Compound & System & Theory & Remark & Result \\
\hline
amorphous In-Ga-Zn oxide (In:Ga:Zn = 2:1:3) & O atom (bonded to 1 In and 3 Zn; 3.02 Å from the defect) at interstitial H (charge -1; as a hydroxyl; nearest metals Zn at 2.2 Å, In at 2.4 Å, In at 2.6 Å, Zn at 2.7 Å and Zn at 2.8 Å) & r2SCAN & such values missed their lab check; a learned potential made the glass; it may ionize in a larger cell; metals trap two of the electrons, and in HSE06 such forms are almost never as stable as charge +1 & ¹⁷O quadrupolar coupling constant C_Q 1.56 MHz; asymmetry parameter of the nuclear quadrupole interaction 0.73 \\
amorphous In-Ga-Zn oxide (In:Ga:Zn = 5:1:3) & O atom (bonded to 3 In and 1 Zn at 2.00 to 2.23 Å), defect-free, quenched sample 6 & r2SCAN & such values missed their lab check; a learned potential made the glass; the sign means little, as η is near 1 & ¹⁷O quadrupolar coupling constant C_Q -1.44 MHz; asymmetry parameter of the nuclear quadrupole interaction 0.96 \\
amorphous GaZnO_x (Ga/Zn = 5/1) & O atom (bonded to 2 Ga and 1 Zn; 2.83 Å from the defect) at interstitial H (charge -1; as H on metal; nearest metals Ga at 1.6 Å, Zn at 2.2 Å, Zn at 2.8 Å, Ga at 2.9 Å and Ga at 3.0 Å) & HSE06 on r²SCAN geometries & such values missed their lab check; a learned potential made the glass; usually not the lowest form at this charge & ¹⁷O quadrupolar coupling constant C_Q 5.21 MHz \\
amorphous In-Zn oxide (In:Zn = 1:5) & O atom (neighbours Zn at 1.97 Å (which has 4 O), Zn at 1.98 Å (4 O), Zn at 1.99 Å (4 O), In at 2.10 Å (5 O); 3.58 Å from the defect) at an O vacancy (charge +2; the missing O was bonded to 1 In and 2 Zn; nearest metals In at 2.1 Å, Zn at 2.3 Å, Zn at 2.4 Å, Zn at 3.1 Å and Zn at 3.1 Å) & LAK on r²SCAN geometries & such values missed their lab check; a learned potential made the glass & ¹⁷O quadrupolar coupling constant C_Q 2.00 MHz; asymmetry parameter of the nuclear quadrupole interaction 0.70 \\
amorphous In-Ga oxide (In:Ga = 1:5) & O atom (bonded to 1 In and 2 Ga; 2.31 Å from the defect) at an O vacancy (charge +2; the missing O was bonded to 1 In and 2 Ga; nearest metals Ga at 1.7 Å, Ga at 2.3 Å, In at 2.5 Å, Ga at 3.0 Å and Ga at 3.2 Å) & r2SCAN & such values missed their lab check; a learned potential made the glass & ¹⁷O quadrupolar coupling constant C_Q 5.14 MHz; asymmetry parameter of the nuclear quadrupole interaction 0.39 \\
amorphous In-Zn oxide (In:Zn = 5:1) & O atom (bonded to 4 In at 2.07 to 2.36 Å) (the higher in coupling of 2 such), defect-free, quenched sample 3 & r2SCAN & such values missed their lab check; a learned potential made the glass; the sign means little, as η is near 1 & ¹⁷O quadrupolar coupling constant C_Q 2.30 MHz; asymmetry parameter of the nuclear quadrupole interaction 0.91 \\
amorphous GaZnO_x (Ga/Zn = 2/1) & O atom (bonded to 3 Ga at 1.84 to 1.90 Å), melt-quench model no. 7, without defects & r2SCAN & such values missed their lab check; a learned potential made the glass & ¹⁷O quadrupolar coupling constant C_Q 5.09 MHz; asymmetry parameter of the nuclear quadrupole interaction 0.24 \\
amorphous 5:1:6 indium-gallium-zinc oxide & O atom (bonded to 2 In and 2 Zn at 1.92 to 2.31 Å), melt-quench model no. 7, without defects & HSE06 on r²SCAN geometries & such values missed their lab check; a learned potential made the glass & ¹⁷O quadrupolar coupling constant C_Q 2.91 MHz \\
amorphous 2:1:1 indium-gallium-zinc oxide & O atom (bonded to 1 In, 1 Ga and 1 Zn; 2.73 Å from the defect) at an O vacancy with one H 2.9 Å away (charge -1; as H on metal; the missing O was bonded to 2 In, 1 Ga and 1 Zn; the metals nearest to the vacant site are Ga at 1.6 Å, In at 1.9 Å, Zn at 2.3 Å, In at 2.3 Å and Zn at 3.0 Å) & HSE06 on r²SCAN geometries & such values missed their lab check; a learned potential made the glass; it may ionize in a larger cell; metals trap two of the electrons, and in HSE06 such forms are almost never as stable as charge +1 & ¹⁷O quadrupolar coupling constant C_Q 5.37 MHz \\
amorphous In2O3 & O atom (neighbours In at 2.10 Å (which has 5 O), In at 2.18 Å (5 O), In at 2.19 Å (3 O), In at 2.29 Å (5 O); 2.51 Å from the defect) at an O vacancy holding two H (charge 0; as two H on metals; the missing O was bonded to 4 In; nearest metals In at 2.1 Å, In at 2.2 Å, In at 2.4 Å, In at 2.9 Å and In at 3.9 Å) & LAK on r²SCAN geometries & such values missed their lab check; a learned potential made the glass & ¹⁷O quadrupolar coupling constant C_Q 1.49 MHz; asymmetry parameter of the nuclear quadrupole interaction 0.77 \\
a-InGaZnO₄ (cooling rate 3 K/ps) & O atom (bonded to 3 In at 2.06 to 2.13 Å), melt-quench model no. 6, without defects & r2SCAN & such values missed their lab check; a learned potential made the glass & ¹⁷O quadrupolar coupling constant C_Q 4.56 MHz; asymmetry parameter of the nuclear quadrupole interaction 0.51 \\
amorphous In-Ga-Zn oxide (In:Ga:Zn = 2:3:1) & O atom (bonded to 2 In and 2 Ga at 1.88 to 2.29 Å), defect-free, quenched sample 5 & r2SCAN & such values missed their lab check; a learned potential made the glass & ¹⁷O quadrupolar coupling constant C_Q -2.70 MHz; asymmetry parameter of the nuclear quadrupole interaction 0.71 \\
amorphous InGaO_x (In/Ga = 1/1) & O atom (bonded to 1 In and 2 Ga; 3.66 Å from the defect) at interstitial H (charge -1; as H on metal; nearest metals Ga at 1.7 Å, In at 1.9 Å, Ga at 2.9 Å, Ga at 3.0 Å and In at 3.5 Å) & LAK on r²SCAN geometries & such values missed their lab check; a learned potential made the glass; usually not the lowest form at this charge & ¹⁷O quadrupolar coupling constant C_Q 4.75 MHz \\
amorphous 1:3:2 indium-gallium-zinc oxide & O atom (bonded to 1 In and 3 Zn; 2.70 Å from the defect) at an O vacancy with one H 3.6 Å away (charge -1; as H on metal; the missing O was bonded to 1 Ga and 3 Zn; the metals nearest to the vacant site are Zn at 1.2 Å, Ga at 1.6 Å, Zn at 2.4 Å, Ga at 3.0 Å and Ga at 3.5 Å) & LAK on r²SCAN geometries & such values missed their lab check; a learned potential made the glass; metals trap two of the electrons, and in HSE06 such forms are almost never as stable as charge +1 & ¹⁷O quadrupolar coupling constant C_Q -1.69 MHz \\
amorphous InZnO_x (In/Zn = 1/1) & O atom (bonded to 3 In and 1 Zn; to 2 In and 1 Zn without the defect; 3.73 Å from the defect) at an O vacancy holding one H (charge +1; as H on metal; the missing O was bonded to 1 In and 3 Zn; nearest metals Zn at 2.0 Å, In at 2.2 Å, Zn at 2.3 Å, In at 3.0 Å and Zn at 3.1 Å) & LAK on r²SCAN geometries & such values missed their lab check; a learned potential made the glass; includes a lasting rearrangement of the glass & ¹⁷O quadrupolar coupling constant C_Q 2.78 MHz \\
amorphous GaZnO_x (Ga/Zn = 1/2) & O atom (bonded to 1 Ga and 3 Zn; 3.72 Å from the defect) at an O vacancy (charge +2; the missing O was bonded to 1 Ga and 2 Zn; nearest metals Zn at 1.8 Å, Ga at 1.9 Å, Zn at 2.2 Å, Ga at 3.1 Å and Zn at 3.4 Å) & r2SCAN & such values missed their lab check; a learned potential made the glass; includes a lasting rearrangement of the glass & ¹⁷O quadrupolar coupling constant C_Q 2.64 MHz; asymmetry parameter of the nuclear quadrupole interaction 0.89 \\
amorphous In-Zn oxide (In:Zn = 1:3) & O atom (bonded to 4 Zn; 3.68 Å from the defect) at interstitial H (charge -1; as a hydroxyl; nearest metals Zn at 2.4 Å, Zn at 2.9 Å, In at 2.9 Å, Zn at 2.9 Å and In at 3.0 Å) & LAK on r²SCAN geometries & such values missed their lab check; a learned potential made the glass; it may ionize in a larger cell; metals trap two of the electrons, and in HSE06 such forms are almost never as stable as charge +1; includes a lasting rearrangement of the glass & ¹⁷O quadrupolar coupling constant C_Q 2.49 MHz \\
amorphous InGaO_x (In/Ga = 1/2) & O atom (bonded to 3 Ga; 2.89 Å from the defect) at interstitial H (charge +1; as a hydroxyl; nearest metals Ga at 2.3 Å, Ga at 2.5 Å, Ga at 2.6 Å, In at 2.8 Å and In at 2.9 Å) & r2SCAN & such values missed their lab check; a learned potential made the glass & ¹⁷O quadrupolar coupling constant C_Q 5.77 MHz; asymmetry parameter of the nuclear quadrupole interaction 0.50 \\
amorphous InZnO_x (In/Zn = 1/2) & O atom (bonded to 4 Zn at 1.95 to 2.12 Å), melt-quench model no. 7, without defects & r2SCAN & such values missed their lab check; a learned potential made the glass & ¹⁷O quadrupolar coupling constant C_Q 4.57 MHz; asymmetry parameter of the nuclear quadrupole interaction 0.12 \\
amorphous Ga2O3 & O atom (bonded to 3 Ga; 3.12 Å from the defect) at interstitial H (charge +1; as a hydroxyl; nearest metals Ga at 2.3 Å, Ga at 2.3 Å, Ga at 2.5 Å, Ga at 2.5 Å and Ga at 3.1 Å) & r2SCAN & such values missed their lab check; a learned potential made the glass & ¹⁷O quadrupolar coupling constant C_Q 4.25 MHz; asymmetry parameter of the nuclear quadrupole interaction 0.72 \\
amorphous 2:1:2 indium-gallium-zinc oxide & O atom (neighbours Zn at 2.01 Å (which has 4 O), In at 2.07 Å (4 O), In at 2.23 Å (6 O), In at 2.30 Å (6 O); 3.77 Å from the defect) at an O vacancy holding one H (charge -1; as H on metal; the missing O was bonded to 2 In and 1 Ga; nearest metals Ga at 1.6 Å, In at 1.6 Å, In at 2.8 Å, Ga at 3.2 Å and Zn at 3.5 Å) & r2SCAN & such values missed their lab check; a learned potential made the glass; it may ionize in a larger cell; metals trap two of the electrons, and in HSE06 such forms are almost never as stable as charge +1 & ¹⁷O quadrupolar coupling constant C_Q 2.11 MHz; asymmetry parameter of the nuclear quadrupole interaction 0.52 \\
amorphous In-Ga-Zn oxide (In:Ga:Zn = 3:1:2) & O atom (bonded to 2 In and 1 Zn; 2.65 Å from the defect) at an O vacancy (charge +2; the missing O was bonded to 1 In, 1 Ga and 1 Zn; nearest metals Zn at 1.8 Å, Ga at 2.0 Å, In at 2.6 Å, In at 3.3 Å and In at 3.4 Å) & LAK on r²SCAN geometries & such values missed their lab check; a learned potential made the glass; the structure isn't a minimum in HSE06 & ¹⁷O quadrupolar coupling constant C_Q 4.42 MHz \\
amorphous GaZnO_x (Ga/Zn = 1/1) & O atom (bonded to 3 Ga and 1 Zn; to 2 Ga and 1 Zn without the defect; 3.58 Å from the defect) at an O vacancy (charge +2; the missing O was bonded to 2 Ga and 2 Zn; nearest metals Ga at 1.9 Å, Zn at 2.2 Å, Zn at 2.3 Å, Ga at 3.3 Å and Zn at 3.6 Å) & r2SCAN & such values missed their lab check; a learned potential made the glass; includes a lasting rearrangement of the glass & ¹⁷O quadrupolar coupling constant C_Q -0.96 MHz; asymmetry parameter of the nuclear quadrupole interaction 0.80 \\
amorphous InGaO_x (In/Ga = 3/1) & O atom (bonded to 3 In and 1 Ga; 2.91 Å from the defect) at an O vacancy holding one H (charge +1; as H on metal; the missing O was bonded to 3 In and 1 Ga; nearest metals Ga at 1.8 Å, In at 2.2 Å, In at 2.3 Å, In at 2.8 Å and Ga at 3.4 Å) & r2SCAN & such values missed their lab check; a learned potential made the glass & ¹⁷O quadrupolar coupling constant C_Q 1.59 MHz; asymmetry parameter of the nuclear quadrupole interaction 0.58 \\